Computed values

orthorhombic Sr3PdAs4 (Immm) was studied in DFT-LDA, where its DOS within ~0.2 eV of E_F equals 0.285 states/eV per atom.

Within PET-OMAD-S (machine-learned potential), BeAg2SnTe4 (I-42m) is found to have a shear modulus (VRH average) of 14.87 GPa, a Young's modulus (Voigt–Reuss–Hill average) of 40.37 GPa, an elastic constant C11 of 58.29 GPa, an elastic constant C12 of 40.40 GPa, an elastic constant C13 of 41.15 GPa and an elastic constant C33 of 63.05 GPa.

Within GAM, Mg3Sc2O6 (R3m) is found to have a direction-averaged hole mass m_h (harmonic mean) of 1.408 m₀.

orthorhombic PtNi2 (Cmcm) was studied in HSE03, where its net spin moment equals 0.74 μB per atom.